S substituting for Ti at the coincidence interface of C54 TiSi2(001) with Ti-terminated TiN(111), substituting for Ti 0.6 Å from the interface plane, one solute atom per 1.38 nm², matched at 7:19 surface cells, rotated by 4.2°, TiN strained by -3.1% and -3.6%, with a the shortest axis and c the longest
functional: r2SCAN
remark: not checked against measurements; an idealized interface, with no sites tried inside the TiN; may not be fully relaxed; the host has moments that may be an artifact; the interface was relaxed in a higher electronic state; the solute relaxes over 1 Å off that site
segregation energy from a substitutional site in bulk TiSi2 (negative if bound): -2.69 eV

Mn substituting for Si at the coincidence interface of C54 TiSi2(001) with Si-terminated 3C-SiC(111), substituting for Si 1.1 Å from the interface plane, one solute atom per 0.59 nm², matched at 3:7 surface cells, rotated by 10.7°, SiC strained by 1.6% and 1%, with a the shortest axis and c the longest
functional: r2SCAN
remark: not checked against measurements; an idealized interface, with no sites tried inside the SiC
segregation energy from a substitutional site in bulk TiSi2 (negative if bound): -1.15 eV

aluminum substituted for silicon at the (113) twin boundary in C54-structured TiSi2, solute coverage of one atom per 0.72 nm², a < b < c setting
functional: PBEsol
remark: not checked against measurements
segregation energy from a substitutional site in bulk TiSi2 (negative if bound) (most stable site): -0.71 eV

Cl substituting for Ti at the coherent interface of C54 TiSi2(001) with O-terminated α-quartz SiO2(0001), one solute atom per 0.59 nm², matched at 1:1 surface cells, rotated by 0.1°, SiO2 strained by -2.9% and -3.4%, with a the shortest axis and c the longest
functional: RPBE
remark: not checked against measurements; an idealized interface, with no sites tried inside the SiO2; the solute relaxes over 1 Å off that site
segregation energy from a substitutional site in bulk TiSi2 (negative if bound) (most stable site): -3.91 eV

Al substituting for Ti at the coincidence interface of C54 TiSi2(001) with two sheets of graphene, substituting on the most compressed Ti site, one solute atom per 0.59 nm², matched at 1:4 surface cells, rotated by 0.1°, graphene strained by -2.8% and -3.4%, with a the shortest axis and c the longest
functional: r²SCAN+rVV10
remark: not checked against measurements; an idealized interface, with no sites tried inside the graphene
segregation energy from a substitutional site in bulk TiSi2 (negative if bound): 0.00 eV

B substituting for Si at the metastable form of the coincidence interface of C54 TiSi2(001) with N-terminated wurtzite AlN(000-1), one solute atom per 0.79 nm², matched at 4:9 surface cells, rotated by 0.1°, AlN strained by 2.5% and 1.9%, with a the shortest axis and c the longest
functional: RPBE
remark: not checked against measurements; an idealized interface, with no sites tried inside the AlN; the clean interface may be only metastable
segregation energy from a substitutional site in bulk TiSi2 (negative if bound) (most stable site): -1.16 eV

As substituting for Si at the coincidence interface of C54 TiSi2(001) with Ta-terminated WC-type TaN(0001), 1 solute atom/1.38 nm², supercell matching 7:19 surface cells, rotation θ = 4.2°, ε(TaN) = -1.2%, -1.8%, with a < b < c
functional: r2SCAN
remark: not checked against measurements; an idealized interface, with no sites tried inside the TaN; the host has moments that may be an artifact
segregation energy from a substitutional site in bulk TiSi2 (negative if bound) (most stable site): -0.40 eV

As substituting for Si at the coincidence interface of C54 TiSi2(001) with Ru(0001), 0.79 nm² of interface per impurity atom, 1:3 surface cell coincidence, in-plane misorientation 29.9°, Ru slab strained by 2% and 1.4%, a axis shortest and c axis longest
functional: r2SCAN
remark: not checked against measurements; an idealized interface, with no sites tried inside the Ru
segregation energy from a substitutional site in bulk TiSi2 (negative if bound) (most stable site): -0.07 eV

Si substituting for Ti at the coincidence interface of C54 TiSi2(001) with bcc Ta(110), one antisite atom per 1.18 nm², matched at 6:15 surface cells, rotated by 10.7°, Ta strained by 1.6% and 0.2%, with a the shortest axis and c the longest
functional: RPBE
remark: not checked against measurements; an idealized interface, with no sites tried inside the Ta
segregation energy from a substitutional site in bulk TiSi2 (negative if bound) (most stable site): -2.99 eV